Computed values

One He atom in MgAl2O4 with an amorphous structure (at one cell's lowest site, centred 2.48 Å from the nearest atom of the undisturbed glass, closest contact He to O 2.54 Å) was studied in r²SCAN+rVV10 (remark: not checked against measurements; a learned potential made the glass), where its solution energy (from the free gas, negative if bound) equals 0.18 eV and its zero-point correction to the solution energy equals 0.05 eV. Within PBEsol (partly with r²SCAN force constants) + T-matrix and Boltzmann transport, the P_Zn defect in zinc telluride (space group F-43m, #216) (charge +1, no free-carrier scattering, 1e20 defects/cm³) (remark: the same calculation in r2SCAN missed its lab check on dopants that give free carriers; the defect's scattering is probably a little low; from a small supercell, whose images affect the defect strongly) is found to have a lattice thermal conductivity at 300 K (with only the defect's force-constant change) of 7.59 W/(m K). Within r²SCAN on HSE06 geometries, the Be_In defect in bixbyite indium(III) oxide (charge +1, spin 1, on the In site with 6 O at a mean 2.19 Å, about C1 symmetry, nucleus: O with 4 In at 2.16 to 2.29 Å, 2.62 Å from the atom with the most spin) (remark: a lower, rearranged state exists; in a test radical the isotropic part was over 25% off the all-electron value) is found to have an isotropic ¹⁷O hyperfine coupling a of -11.5 MHz and an axial ¹⁷O hyperfine coupling b (A∥ = a + 2b) of -11.6 MHz. Within PBEsol on HSE06 geometries, a C_N-Mg_B pair in boron nitride (space group F-43m, #216) (charge +1, spin 1/2, about C1 symmetry, nucleus: Mg with 3 N at 1.86 to 1.93 Å and 1 C at 1.92 Å, part of the defect, 1.93 Å from the atom with the most spin) (remark: probably depends on the cell's size; the isotropic part lacks core polarization) is found to have an isotropic ²⁵Mg hyperfine coupling a of 3.69 MHz and an axial ²⁵Mg hyperfine coupling b (A∥ = a + 2b) of -1.51 MHz. Within RPBE//rev-vdW-DF2, the elementary step MoCl5* → MoCl4* + Cl* on CH3-covered Mo(321) with 7.2 preadsorbed CH3 per nm² (1.11 nm² cell) (remark: the layer rearranges into a higher form than its reference, and a lower one may exist; the search may have missed a lower arrangement of the layer) is found to have an energy of the transition state relative to the gas-phase reactant of 0.92 eV. Within ωB97M-V/SMD//B3LYP-D4, the intermediate in the aqueous cleavage of the In-O bond of In(OH)2(H2O)-OSn(OH)3 (a cluster model of an oxide of In, Ga, Zn or Sn, such as IGZO or ITO) by H2O2 (keeping its O-O bond) (3 further explicit waters, etchant at 1 mol/L, a path on which the metal first binds the new group; at this point: with the bond whole and a new group other than water on the metal) is found to have a In-O Wiberg bond order (bond to the leaving group) of 0.37, an intrinsic atomic orbital charge on the central In of 1.59 e and an intrinsic atomic orbital charge on the leaving O of -0.88 e. An ordered monolayer of the sulfonic acid C6H6O3S (R-SO3H → RSO3* + H*, R = phenyl, H* on a surface anion) on pristine (001) facet of monoclinic-phase ZrO2 (3.73 molecules per nm², 1 per cell) was studied in BEEF-vdW on rev-vdW-DF2 geometries (remark: this kind of calculation missed its lab check; such changes were mostly too negative; the surface may rebuild to a lower form; includes a rearrangement of the surface), where its change in work function on coating (the step in the vacuum level, with no band bending) equals -1.94 eV. An In atom (neighbours O at 2.12, 2.17, 2.17, 2.20 and 2.36 Å; H at 1.93 Å; nearest metal In at 3.16 Å; 1.93 Å from the defect) at an O vacancy holding two H (charge +2; as one H on metal and a hydroxyl; the missing O was bonded to 3 In and 1 Zn; nearest metals In at 2.1 Å, In at 2.2 Å, Zn at 2.7 Å, In at 2.7 Å and Zn at 2.9 Å) in amorphous In-Ga-Zn-O (In:Ga:Zn = 3:1:1) was studied in DFT (r2SCAN) (remark: such values missed their lab check, which had only other elements; a learned potential made the glass), where its quadrupole coupling C_Q of ¹¹⁵In equals -82 MHz and its field-gradient asymmetry η equals 0.54. An In atom (bonded to 6 O at 2.11 to 2.40 Å) in amorphous In-Ga-Zn-O (In:Ga:Zn = 2:3:1) (defect-free, quenched sample 6) was studied in DFT (r2SCAN) (remark: such values missed their lab check, which had only other elements; a learned potential made the glass), where its quadrupole coupling C_Q of ¹¹⁵In equals 62 MHz and its field-gradient asymmetry η equals 0.77. The Ag_Al defect in sapphire (aluminum oxide) (net spin 1 μB at charge -1 and 0 μB at charge -2) was studied in DD-r²SCAN (remark: such values missed their lab check), where its emission width at 0 K (electron capture at charge -1) equals 0.65 eV and its emission width at 0 K (hole capture at charge -2) equals 0.60 eV. An Al_Hf-W_Hf pair in ordered Hf0.5Zr0.5O2 (space group Pc, #7) (polar orthorhombic phase, Hf and Zr in alternate (001) planes, charge -1, spin 1, about C1 symmetry) was studied in DD-PBE0 on HSE06 geometries, where its net spin on all the Al atoms equals 0.00 electrons, its net spin on all the Hf atoms equals 0.02 electrons, its net spin on all the O atoms equals 0.41 electrons, its net spin on all the W atoms equals 1.50 electrons and its net spin on all the Zr atoms equals 0.06 electrons. An In_Si-C_i pair in c-silicon (net spin 1 μB at charge 0 and 0 μB at charge -1) was studied in DD-r²SCAN + one-dimensional multiphonon theory with HSE06 coupling (remark: other routes probably dominate; such values missed their lab check badly, and real capture can be far faster), where its direct multiphonon capture cross-section at 300 K (electron capture at charge 0) equals 1e-18 cm². AlCl3 on Al-terminated RuAl(100) with 1.9 preadsorbed PF3 per nm² (1.07 nm² cell) was studied in rev-vdW-DF2, where its net Bader charge on the adsorbate equals -0.37 e, its work function change on adsorption equals 0.35 eV and its highest harmonic wavenumber of the adsorbate equals 498 cm-1. A periodically ordered alloy containing 1 Co_Ti per 8 Ti lattice sites in titanium nitride (space group Fm-3m, #225) (neutral Ti7CoN8 cell of symmetry Fm-3m, in tension along [100], other stresses relaxed) was studied in DFT (r2SCAN), where its transverse strain (along [010], at 1% tensile strain) equals -0.2 %, its transverse strain (along [010], at 2.5% tensile strain) equals -0.5 %, its transverse strain (along [010], at 5% tensile strain) equals -0.9 %, its transverse strain (along [010], at 7.5% tensile strain) equals -1.3 %, its transverse strain (along [010], at 10% tensile strain) equals -1.6 % and its transverse strain (along [010], at 12.5% tensile strain) equals -1.9 %. Vanadium at the yttrium position in trigonal yttrium oxyfluoride was studied in hybrid DFT (HSE06) (remark: this method missed its lab check), where its highest stable charge equals 2 e. A Zn atom (bonded to 4 O; 3.85 Å from the defect) at an O vacancy holding one H (charge +1; as H on metal; the missing O was bonded to 1 Ga and 2 Zn; nearest metals Ga at 1.8 Å, Zn at 1.9 Å, Zn at 2.6 Å, Zn at 3.4 Å and Ga at 3.4 Å) in amorphous gallium-zinc oxide (1:2 Ga:Zn) was studied in DFT (r2SCAN) (remark: such values missed their lab check; a learned potential made the glass), where its quadrupole coupling C_Q of ⁶⁷Zn equals 22.4 MHz and its field-gradient asymmetry η equals 0.86.